First-principles data

Formula  System  Theory  Remark  Shift in electron barrier height (positive if the EWF increases) [eV]
N vacancy in TaN(001)/a-SiO2/TaN(001) with Δn_O = +4.0 nm⁻²  N = 8.0×10¹³ cm⁻², inside the electrode at 4.4 Å from interface 1, first shell of 6 Ta  DFT (PBEsol)  one site in one model; only its sign was checked against measurements  -0.14